First-principles data

Crystal & Case & Method & Remark & Result \\
\hline
Ar at the Σ3 (111)[1-10] symmetric tilt grain boundary in bcc Mo & substituting on the most open Mo site, one solute atom per 0.69 nm² & r²SCAN & this method missed its lab check & segregation energy relative to a substitutional site in bulk Mo (negative = favorable segregation) -1.76 eV \\
zirconium at the coincidence-lattice interface of molybdenum (110) with the nitrogen-terminated (111) face of TiN & substituting on the most compressed Mo site, one solute atom per 0.98 nm², matched at 14:13 surface cells, rotated by 0.8°, TiN strained by 0.2% and -2.7% & r²SCAN & not checked against measurements; an idealized interface, with no sites tried inside the TiN & segregation energy relative to a substitutional site in bulk Mo (negative = favorable segregation) -1.39 eV \\
Re impurity at the coincidence-matched Mo(110)/bilayer-graphene heterointerface & 1.12 nm² per solute atom, 16:22 coincidence of surface unit cells, 6.2° in-plane rotation, strain in graphene of -0.1% and -2.6% & r2SCAN+rVV10 & not checked against measurements; an idealized interface, with no sites tried inside the graphene & segregation energy at the most stable site, relative to a substitutional site in bulk Mo (negative = favorable segregation) -0.04 eV \\